formula, symmetry, system, method, remark, result
"AlH(CH3)F(a) → AlHF(a) + CH3(a), IrAl(110), Al/Ir termination", -, -, RPBE//rev-vdW-DF2, a bond is so stretched that an adsorbate may be little more than its pieces, activation barrier relative to the adsorbed reactant 1.08 eV
reaction Rh(acac)(cod)* + O* → Rh(acac)* + cyclo[CH(O)CH2CH2CHCHCH2CH2CH]* on Rh(111), -, "acac: acetylacetonate, cod: 1,5-cyclooctadiene", optB88-vdW//rev-vdW-DF2, this method puts whole depositions too far uphill, reaction energy with each species adsorbed separately 1.36 eV
gas-phase reaction CuCl → Cu + Cl, -, -, a collision-limit estimate on ωB97M-V//PBE0-D3(BJ), not checked against measurements, upper limit of log10 k∞ (k∞ in s⁻¹) at 200 °C -26.5; upper limit of log10 k∞ (k∞ in s⁻¹) at 300 °C -19.3; upper limit of log10 k∞ (k∞ in s⁻¹) at 400 °C -14.2
aqueous-phase Ge–Si bond scission in the SiGe model cluster Ge(SiH3)(OH)2-SiH3 by H2O with the assistance of F⁻, -, "3 further explicit waters, etchant at 1 mol/L, associative path", PBE0-D3(BJ)/SMD//B3LYP-D4, this method missed its lab check, "Gibbs energy change ΔG for forming the prereaction complex from the separated reactants at 25 °C 13.3 kJ/mol; relative Gibbs free energy of TS1 (Ge-O bond forming and 3 H transfers, 25 °C, separated reactants set to zero) 79.0 kJ/mol; ΔG(INT1, adduct) at 25 °C relative to separated reactants 74.8 kJ/mol; Gibbs free energy change ΔG on going from the separated reactants to the second TS (Ge–Si scission) at 25 °C 127.9 kJ/mol; ΔG of the second intermediate vs. separated reactants (bond broken, new group bound to the center, 25 °C) 123.9 kJ/mol; Gibbs free energy of the product complex relative to the separated reactants at 25 °C 1.8 kJ/mol"
2H-tungsten diselenide, -, Co at the W position, r2SCAN+rVV10 with HSE06 band edges, less sure for a partly filled d or f shell; this method missed its lab check, trap level Et − Ev (+/0) 0.12 eV; trap depth Ec − Et (+/0) 1.38 eV; trap level Et − Ev (0/-) 0.79 eV; trap depth Ec − Et (0/-) 0.71 eV; trap level Et − Ev (-/2-) 1.07 eV; trap depth Ec − Et (-/2-) 0.43 eV
Os5Sc2B4, Pbam, "r2SCAN structure, axes c < a < b", LAK, -, G/A (ballistic) across (111) 0.112 ×10¹⁵ S/m²
second transition state in the aqueous oxidation of the Si-Ge bond of SiH2(OH)-Ge(SiH3)3 (a cluster model of SiGe) by H2O2, -, "3 further explicit waters, etchant at 1 mol/L, multistep oxidation; at this point: 2 H transfers", B3LYP-D4/C-PCM, -, Si–Ge(leaving group) distance 2.443 Å; magnitude of the imaginary wavenumber 407 cm-1
gaseous Mg(allyl)⁺, -, "singlet, cation of: (allyl)magnesium", r2SCAN-D4//ωB97X-D3(BJ), -, "singlet–triplet splitting ΔEST (triplet minus singlet, no ZPE) 0.31 eV"